Calculated properties

| compound | system | theory | remark | result |
|---|---|---|---|---|
| SiI<sub>3</sub>/Si-covered δ-Ni<sub>2</sub>Si(100) (b < a < c, Ni-terminated, 13.4 Si/nm²) | 1.05 nm² cell | rev-vdW-DF2 | the surface itself rearranges | shortest bond from adsorbate Si to surface Si 2.35 Å; max. I-Si bond length (adsorbate) 2.52 Å |
| SiH<sub>3</sub>SiH<sub>2</sub> adsorbate on the NiSi(111) slab with mixed Ni–Si termination and a pre-existing adlayer of 1.7 CH<sub>2</sub>CHCH<sub>2</sub> units per nm² | 1.16 nm² cell | rev-vdW-DF2 | - | shortest bond from adsorbate Si to surface Si 2.31 Å; nearest-neighbour Si_ads–Ni_surf distance 2.54 Å; nearest-neighbour H_ads–Ni_surf distance 1.68 Å; max. Si-H bond length (adsorbate) 1.61 Å; silicon–silicon bond length in the adsorbate 2.36 Å |
| adsorbed SiH<sub>2</sub>Cl on tetragonal WSi<sub>2</sub>(112) (Si termination, 6.4 Br/nm² preadsorbed) | 1.24 nm² cell | rev-vdW-DF2 | the surface itself rearranges; the layer rearranges into a higher form than its reference, and a lower one may exist; the layer has a lower arrangement that the search missed | shortest bond from adsorbate Si to surface Si 2.37 Å; Si-H bond length of the adsorbed species 1.49 Å; Si-Cl bond length of the adsorbed species 2.08 Å |
| SiH2Cl adsorbed on Si-terminated NiSi2(111) precovered with 15.6 Si per nm² | 1.15 nm² cell | rev-vdW-DF2 | the surface itself rearranges; the layer rearranges into a lower form than its reference | shortest bond from adsorbate Si to surface Si 2.34 Å; Si-H bond length of the adsorbed species 1.49 Å; Si-Cl bond length of the adsorbed species 2.08 Å |
| SiCl on Si-precovered (11.8 nm⁻²), Si-terminated TaSi<sub>2</sub>(10-12) | 1.53 nm² cell | rev-vdW-DF2 | the surface itself rearranges; the layer rearranges into a higher form than its reference, and a lower one may exist | shortest bond from adsorbate Si to surface Si 2.31 Å; Si-Cl bond length of the adsorbed species 2.09 Å |
| SiHI2 adsorbed on Si-terminated tetragonal MoSi2(112) precovered with 4.0 PF3 per nm² | 1.24 nm² cell | rev-vdW-DF2 | the layer rearranges into a lower form than its reference; an adsorbed state may be short-lived; the layer has a lower arrangement that the search missed; the search may have missed a lower arrangement of the layer | shortest bond from adsorbate Si to surface Si 2.37 Å; max. I-Si bond length (adsorbate) 2.53 Å; Si-H bond length of the adsorbed species 1.50 Å |
| SiCl3 adsorbed on Si-terminated NbSi2(10-12) precovered with 3.9 Si per nm² | 1.53 nm² cell | rev-vdW-DF2 | the surface itself rearranges; the search may have missed a lower arrangement of the layer | shortest bond from adsorbate Si to surface Si 2.33 Å; max. Cl-Si bond length (adsorbate) 2.07 Å |